Q: What does rev-vdW-DF2 give for CH3C(C)CHC(CH2)CH3* + O* → CH3C(C)CHC(CH)CH3* + OH* on Ru(0001)?
A: The C–H distance in the transition state, breaking bond is 1.61 Å, the d(H–O) at the transition state for the incipient bond is 1.27 Å, the modulus of the imaginary harmonic frequency of the transition structure on a rigid slab is 1494 cm-1, the Bader charge on the adsorbate in the transition state (net) is -1.51 e and the ZPVE correction to the forward barrier height is -0.12 eV.

Q: What does rev-vdW-DF2 give for *CH3CH(CH3)NCHCHNC(CH2)CH3 → *CH3CH(CH3)NCHCHNC(CH)CH3 + *H on the Al/Co-terminated CoAl(110) facet (remark: the program warned about an electronic state)?
A: The C–H distance in the transition state, breaking bond is 1.67 Å, the modulus of the imaginary harmonic frequency of the transition structure on a rigid slab is 716 cm-1, the Bader charge on the adsorbate in the transition state (net) is -1.95 e and the ZPVE correction to the forward barrier height is -0.12 eV.

Task: estimate the rev-vdW-DF2 result for the reaction Ir(Cp)* + O* → Ir(cyclo[CCHCHCHCH])* + OH* on Ir(111).
Answer: C–H distance in the transition state, breaking bond 1.42 Å, d(H–O) at the transition state for the incipient bond 1.19 Å, modulus of the imaginary harmonic frequency of the transition structure on a rigid slab 1234 cm-1, Bader charge on the adsorbate in the transition state (net) -0.42 e and ZPVE correction to the forward barrier height -0.17 eV

Q: What does rev-vdW-DF2 give for bond scission in adsorbed CH3O yielding HCHO* + H* on the Ni/Si termination of NiSi(010) (Miller indices for b < a < c)?
A: The C–H distance in the transition state, breaking bond is 1.76 Å, the modulus of the imaginary harmonic frequency of the transition structure on a rigid slab is 411 cm-1, the Bader charge on the adsorbate in the transition state (net) is -0.99 e and the ZPVE correction to the forward barrier height is -0.15 eV.

Task: estimate the rev-vdW-DF2 result for the dissociation of adsorbed CH3CHCH into adsorbed CH3CCH and H on Mo(111).
Answer: C–H distance in the transition state, breaking bond 1.47 Å, modulus of the imaginary harmonic frequency of the transition structure on a rigid slab 755 cm-1, Bader charge on the adsorbate in the transition state (net) -1.36 e and ZPVE correction to the forward barrier height -0.17 eV

Q: What does rev-vdW-DF2 give for C2H2* + O* → CHC* + OH* on Rh(211)?
A: The C–H distance in the transition state, breaking bond is 1.44 Å, the d(H–O) at the transition state for the incipient bond is 1.17 Å, the modulus of the imaginary harmonic frequency of the transition structure on a rigid slab is 1204 cm-1, the Bader charge on the adsorbate in the transition state (net) is -0.94 e and the ZPVE correction to the forward barrier height is -0.15 eV.

Q: What does rev-vdW-DF2 give for the reaction CH2N* → HCN* + H* on Si/Ti-terminated C54-TiSi2(131) (axes a < b < c)?
A: The C–H distance in the transition state, breaking bond is 1.65 Å, the modulus of the imaginary harmonic frequency of the transition structure on a rigid slab is 864 cm-1, the Bader charge on the adsorbate in the transition state (net) is -1.74 e and the ZPVE correction to the forward barrier height is -0.14 eV.

Task: estimate the rev-vdW-DF2 result for H loss from adsorbed C2H2 to give CHC* and H* on Al/Ni-terminated NiAl(110) with 12.8 atoms/nm² of predeposited Al (slab area 0.94 × 10⁻¹⁴ cm² per cell) (remark: the barrier may be too high, as the path starts above the reactants' lowest state).
Answer: C–H distance in the transition state, breaking bond 1.57 Å, modulus of the imaginary harmonic frequency of the transition structure on a rigid slab 1037 cm-1 and ZPVE correction to the forward barrier height -0.18 eV

Q: What does rev-vdW-DF2 give for *CH3CH2CH2 → *CH3CHCH2 + *H on the Al/Rh-terminated RhAl(110) facet?
A: The C–H distance in the transition state, breaking bond is 1.35 Å, the modulus of the imaginary harmonic frequency of the transition structure on a rigid slab is 294 cm-1, the Bader charge on the adsorbate in the transition state (net) is -0.12 e and the ZPVE correction to the forward barrier height is -0.11 eV.

Q: What does rev-vdW-DF2 give for the splitting of adsorbed C2H4 into adsorbed CH2CH and one hydrogen adatom on the silicon-terminated (10-11) plane of hexagonal MoSi2?
A: The C–H distance in the transition state, breaking bond is 1.61 Å, the modulus of the imaginary harmonic frequency of the transition structure on a rigid slab is 1035 cm-1, the Bader charge on the adsorbate in the transition state (net) is -1.50 e and the ZPVE correction to the forward barrier height is -0.16 eV.